Within PET-OMat-S (machine-learned potential), a (11-20)-oriented surface of KTe (P6<sub>3</sub>/mmc) (film 11.1 angstroms in thickness) is found to have a γ<sub>surf</sub> of 0.21 J m-2.

A sheet of Sn2PtS4Se2 (Cm) (1 layer) was studied in rVV10 (remark: doubtful), where its electron affinity (EA) equals 5.13 eV.

Within r2SCAN, a neutral missing niobium atom (site 3 of 5) in TaNb<sub>7</sub>P<sub>8</sub> (Amm2) (supercell of 32 atoms) is found to have an average outward breathing displacement of the defect's nearest neighbours of -0.013 Å and a greatest distance moved by any host atom of 0.065 Å.

Within vdW-DF2, a (0 1 0)-oriented surface of AuSnSbTe<sub>3</sub> (P2<sub>1</sub>/m) (film 6.4 angstroms in thickness) is found to have a computed E<sub>g</sub>^dir of 0.653 eV.

Within r2SCAN, a (1 0 0)-oriented surface of PtPd<sub>8</sub>Zn<sub>2</sub> (C2/m) (film 13.4 angstroms in thickness) is found to have an average DOS within approximately ±0.2 eV of the Fermi level of 1.096 states/eV per atom.

A (0001)-oriented surface of Ir (P6<sub>3</sub>/mmc) (film 15.5 angstroms in thickness) was studied in r2SCAN+SOC, where its γ<sub>surf</sub> equals 2.52 J m-2.

Within r2SCAN, Sb substituting for Ge (next to 3 Ge and 1 Si) in GeSi3 (Pm) (1 in 8) is found to have a substitution energy E<sub>sub</sub> of 1.02 eV.

Within HSE06, a (1 0 0)-oriented surface of HfTi<sub>2</sub>O (Cmmm) (film 11.4 angstroms in thickness) is found to have a computed energy gap of 0.00 eV.

HfNbNiGe2 (C2/m) was studied in vdW-DF3-opt2, where its average DOS within approximately ±0.4 eV of the Fermi level equals 0.508 states/eV per atom.

Within PBEsol, Ca<sub>3</sub>Pd<sub>2</sub>Ga<sub>3</sub>Ge (P-62m) (remark: doubtful) is found to have an average DOS within approximately ±0.2 eV of the Fermi level of 0.384 states/eV per atom.

Mg substituting for Sn in Cu2ZnSnSe4 (I-42m) (1 in 5) was studied in HSE06, where its computed widest gap in the density of states around E<sub>F</sub> equals 0.777 eV and its computed HOMO-LUMO energy gap ΔE<sub>HL</sub> equals 0.000 eV. Experiment gives undoped Cu2ZnSnSe4 (I-4) a band gap of 1.0 eV (direct).

Within PBEsol, a (10-10) slab of Y<sub>4</sub>PdZn<sub>2</sub>Al (t<sub>film</sub> ≈ 7 Å, surface ∥ parent {211}_cubic, outermost Al → Sn) is found to have a work function φ of 3.30 eV.

A substitutional niobium impurity at the molybdenum site in MoOCl<sub>3</sub> (P2<sub>1</sub>/c) (site fraction 1/8) was studied in r2SCAN+rVV10, where its cell length a equals 5.664 Å, its unit cell dimension b equals 13.43 Å, its c-axis lattice parameter equals 6.022 Å, its ⟨d<sub>NN</sub>⟩ at the dopant site equals 1.680 Å and its volume change per atom equals 0.638 %.

HfMn<sub>2</sub>Al<sub>4</sub> (I4/mmm) was studied in rVV10, where its mean atomic volume equals 15.1 Å^3/atom.

Within PBEsol, Ta<sub>2</sub>VCr (P4/mmm) is found to have a cell length a of 3.091 Å, a c-axis lattice parameter of 6.215 Å, a crystal density of 13.00 g/cc, an average nearest-neighbor distance ⟨d<sub>NN</sub>⟩ of 2.670 Å, an average nearest-neighbor distance around V (CN = 8) of 2.705 Å and an average nearest-neighbor distance around Ta (CN = 8) of 2.682 Å.

Pd<sub>4</sub>Cu<sub>5</sub> (Immm) was studied in PBEsol, where its ΔE<sub>f</sub> equals -0.08 eV per atom.